Calculated properties

With r2SCAN+rVV10 with HSE06 band edges, we obtain for Fm$\bar{3}$m RbF(100) deposited on I4/mmm Sr$_{2}$TiO$_{4}$(001), fit 2 a valence-band edge of RbF above that of Sr$_{2}$TiO$_{4}$ of -3.28 eV and a conduction-band edge of RbF above that of Sr$_{2}$TiO$_{4}$ of 0.927 eV.
With HSE06 with spin-orbit coupling where it matters, at 300 K, we obtain for CdAs2 in I4122 a HSE06 hole DOS mass of 0.51 mₑ.
With hybrid DFT (HSE06), we obtain for AlV$_{3}$O$_{9}$ in C2/c, no. 15 a calculated band-gap energy of 3.90 eV.
Calculations on C2/m Nb2Se(001) on C2/m MgMoO4(110) with r2SCAN+rVV10 with HSE06 band edges (remark: this method failed a lab check: a barrier's change between two metals on one substrate) yield a Schottky barrier Φ$_{n}$ of 0.567 eV and a Schottky barrier Φ$_{p}$ of 4.55 eV.
With r2SCAN+rVV10, we obtain for the Cmcm BaPd(010)/I4/mmm TiAl$_{3}$(101) interface a work of separation per unit area of 1.69 J/m2, a closest atomic contact across the interface of 2.40 Å and a work function difference (BaPd minus TiAl$_{3}$) of -1.91 eV.
With r2SCAN+rVV10, we obtain for the Fm$\bar{3}$m Cu(111)/P2$_{1}$/c HfO$_{2}$(10$\bar{1}$) interface (remark: this method failed a lab check: work of separation) a work of separation per unit area of 1.14 J/m2.
Calculations on Re(0001) on W2C(101) (ζ-Fe2N structure) with r2SCAN+rVV10 yield an interface separation energy of 4.66 J/m2, a metal–substrate work of adhesion W$_{a}$ (not exceeding 2σ_metal) of 4.66 J/m2, a Young's contact angle of 63.1 ° and an interface spacing of 1.67 Å.
With r2SCAN+rVV10 with HSE06 band edges, we obtain for CuAu(101) on TeO$_{2}$(101) (paratellurite type) a Schottky barrier Φ$_{n}$ of 1.45 eV.
With r2SCAN with hybrid band edges, we obtain for Si$_{2}$Ta$_{2}$O$_{9}$ deposited on GaN (remark: a learned potential made the glass) a valence-band edge of GaN above that of Si$_{2}$Ta$_{2}$O$_{9}$ of 1.74 eV.
Calculations on Fm-3m ThSe(100) on 6H SiC(10-10) with r2SCAN+rVV10 (remark: this method failed a lab check: work of separation) yield a work of separation per unit area of 3.00 J/m2.
Calculations on ZrTa$_{2}$GaC$_{2}$ in P6$_{3}$/mmc, no. 194 with DFT (r2SCAN) yield a net spin moment of 0.00 μB per atom.
With r2SCAN+rVV10, we obtain for the P6$_{3}$/mmc Ti$_{2}$AlN(0001)/4H SiC(0001)A interface, fit 2 (remark: this method failed a lab check: work of separation) a work of separation per unit area of 5.47 J/m2.
With DFT (r2SCAN), we obtain for the (11$\bar{2}$0) face of Hf$_{6}$PtAlSb in P$\bar{6}$, no. 174 an E$_{surf}$ of 1.97 J/m2.
With r2SCAN+rVV10, we obtain for the P$\bar{3}$m1 CaO$_{2}$H$_{2}$(0001)/P6$_{3}$/mmc MoS$_{2}$(0001) interface a work of separation per unit area of 0.247 J/m2, a closest atomic contact across the interface of 2.47 Å and an interface dipole potential of -0.177 eV.
Calculations on the Im$\bar{3}$m Ta(100)/P4$_{2}$/mnm ZnF$_{2}$(100) interface with r2SCAN+rVV10 (remark: this method failed a lab check: work of separation) yield a work of separation per unit area of 2.21 J/m2.
Calculations on P2$_{1}$2$_{1}$2$_{1}$ BaGeO$_{3}$(001) deposited on R$\bar{3}$m RbPrSe$_{2}$(0001) with r2SCAN+rVV10 with HSE06 band edges (remark: 4f levels left out) yield a valence-band edge of BaGeO$_{3}$ above that of RbPrSe$_{2}$ of -3.93 eV and a conduction-band edge of BaGeO$_{3}$ above that of RbPrSe$_{2}$ of -0.937 eV.
Calculations on the P4/mbm V$_{3}$B$_{2}$(100)/R$\bar{3}$c InF$_{3}$(01$\bar{1}$2) interface with r2SCAN+rVV10 (remark: this method failed a lab check: work of separation) yield a work of separation per unit area of 2.24 J/m2.
With r2SCAN+rVV10, we obtain for the Fm$\bar{3}$m CaS(100)/Pnnm RuAs$_{2}$(101) interface a work of separation per unit area of 0.725 J/m2, a closest atomic contact across the interface of 2.51 Å and an interface dipole potential of -1.34 eV.
Calculations on a Ni$_{2}$Si contact to ZnS(001) with r2SCAN with HSE06 band edges (remark: this method failed a lab check: a barrier's change between two contacts on one III–V crystal; this method failed a lab check: a barrier's change between two nitrides or other such compounds on Si or Ge) yield a Schottky barrier Φ$_{n}$ of 1.30 eV and a Schottky barrier Φ$_{p}$ of 2.06 eV.
Calculations on the Pm$\bar{3}$n V$_{3}$Si(111)/P6$_{3}$mc GaN(0001)A interface with r2SCAN+rVV10 yield a closest atomic contact across the interface of 1.88 Å and an interface dipole potential of 0.367 eV.
With HSE06+SOC, we obtain for In0.625Ga0.375As/AlAs0.6875Sb0.3125 on In0.375Al0.625As(001) a conduction-band edge of AlAs$_{0.6875}$Sb$_{0.3125}$ above that of In$_{0.625}$Ga$_{0.375}$As of 0.843 eV, a valence-band edge of In$_{0.625}$Ga$_{0.375}$As above that of AlAs$_{0.6875}$Sb$_{0.3125}$ of 0.197 eV, a calculated E$_{g}$(In$_{0.625}$Ga$_{0.375}$As) of 0.557 eV and a calculated E$_{g}$(AlAs$_{0.6875}$Sb$_{0.3125}$) of 1.60 eV.
Calculations on Fm-3m NaI(100) on F-43m YPtSb(110) with r2SCAN+rVV10 with HSE06 band edges yield a valence-band edge of NaI above that of YPtSb of -2.77 eV and a conduction-band edge of NaI above that of YPtSb of 1.05 eV.
Calculations on the R$\bar{3}$m PtCoO$_{2}$(01$\bar{1}$2)/P$\bar{3}$m1 MgO$_{2}$H$_{2}$(0001) interface with r2SCAN+rVV10 (remark: this method failed a lab check: work of separation) yield a work of separation per unit area of 0.483 J/m2.
Calculations on an I4/mcm TiSb$_{2}$(110) contact on Pmc2$_{1}$ AlGaN$_{2}$(100) [wurtzite (11-20)] with r2SCAN+rVV10 with HSE06 band edges (remark: this method failed a lab check: a barrier's change between two metals on one substrate) yield a Schottky barrier Φ$_{n}$ of 1.41 eV and a Schottky barrier Φ$_{p}$ of 2.98 eV.